Simulation summary

Q: What does r2SCAN+rVV10 give for the reaction Ge-H* + SiH2Cl2 → Ge-SiH2Cl* + HCl on Si0.5Ge0.5(100)-(2×1):H (1 H per dimer atom) (1.22 nm² of surface per supercell) (remark: one random arrangement of the alloy)?
A: The newly formed Si-Ge bond length in the product is 2.37 Å.

Task: estimate the LDA on r2SCAN+rVV10 geometries result for a free-standing (001) film of 2 cation layers cut from tetragonal (P42/nmc) Hf0.5Zr0.5O2 (indexed on a 3.6 × 3.6 × 5.2 Å cell, Hf and Zr in alternate planes, with 2 × (O replaced by 2 F) on each face per 26 Å² cell) (remark: not checked against measurements; the film left that phase as it relaxed, and what it became depends on the search; the bare film was held to its symmetry).
Answer: E_sub per substitution of 2 F for one O on the pristine slab, using HF and producing H2O (negative when energetically favoured) -2.417 eV

Task: estimate the rev-vdW-DF2 result for HfNI(ads) on HfN(100) with Hf/N termination (remark: this method missed its lab check; the program warned about an electronic state).
Answer: formation energy relative to Hf(s), HI(g), NH3(g) and H2(g) -2.50 eV

Q: What does scalar-relativistic PBE0 give for the isolated neutral F–S diatomic system (lowest-lying state found, measured from the free-atom dissociation limit) (remark: not checked against measurements)?
A: The interaction energy ΔE_int at 1.4 Å is -2.802 eV.

Q: What does r2SCAN+rVV10//rev-vdW-DF2 give for splitting of C2H5* into co-products CH3* and CH2* on the (10-15) face of ruthenium (remark: not checked against measurements)?
A: The ΔE_r (each adsorbed species calculated separately) is -0.36 eV.

Task: estimate the DFT-PBEsol result for a single Pt adatom on Pd(111) (remark: the same calculation in r2SCAN+rVV10 missed its lab check on barriers).
Answer: lowest-barrier direction's hop activation energy 0.175 eV

Q: What does B2GP-PLYP-D3(BJ)//ωB97X-D3(BJ) give for the gas-phase ion-pair formation e⁻ + Zn(acac) → Zn⁺ + acac⁻ + e⁻ (acac: acetylacetonato) (remark: not checked against measurements)?
A: The thermodynamic threshold energy at 0 K is 8.29 eV.

Q: What does LAK on r2SCAN geometries give for a Zn atom (neighbours O at 1.92, 1.98 and 1.99 Å; H at 1.71 Å; nearest metal Zn at 3.01 Å; 1.71 Å from the defect) at an O vacancy holding two H (charge +1; as two H on metals; the missing O was bonded to 4 Zn; nearest metals Zn at 1.8 Å, Zn at 1.9 Å, Zn at 1.9 Å, Zn at 2.1 Å and Ga at 3.5 Å) in amorphous In-Ga-Zn oxide (In:Ga:Zn = 5:1:6) (remark: a learned potential made the glass; the structure isn't a minimum in HSE06; this form is never the stable one in HSE06)?
A: The l = 0 component of the spin population in the atom's PAW augmentation sphere is 0.004 electrons, the p-projected spin density integrated over the atomic PAW sphere is 0.013 electrons and the d contribution to the atomic spin moment inside the PAW sphere is 0.022 electrons.

Task: estimate the B2GP-PLYP-D3(BJ)//ωB97X-D3(BJ) result for the gas-phase dissociative electron attachment e⁻ + SnMe3(NHtBu) → SnMe2(NHtBu)⁻ + CH3 (remark: not checked against measurements).
Answer: thermodynamic threshold energy at 0 K 1.10 eV

Q: What does B2GP-PLYP-D3(BJ)//ωB97X-D3(BJ) give for the gas-phase dissociation TiCpF → TiCp + F (remark: not checked against measurements; a ground state's spin is unsure)?
A: The BDE(0 K) is 6.74 eV.

Task: estimate the r2SCAN+rVV10//rev-vdW-DF2 result for the surface step AlH(CH3)2Cl* + Rh(PF3)2* → Al(CH3)2Cl* + RhH(PF3)2* on the Al/Rh-terminated (110) face of RhAl (remark: the same calculation in rev-vdW-DF2 missed its lab check; a bond is so stretched that an adsorbate may be little more than its pieces; the barrier may be far too high, as the path may not begin at the reactant's lowest pose; only an estimate, as no saddle converged).
Answer: activation energy E_a (reference: reactants adsorbed separately) 1.42 eV

Q: What does r2SCAN-D4//ωB97X-D3(BJ) give for gaseous Zr(OtBu)⁻ (triplet, anion of: (tert-butoxo)zirconium) (remark: the singlet is spin-contaminated, so the true gap is probably about twice this)?
A: The electronic energy difference (singlet minus triplet) is 0.14 eV.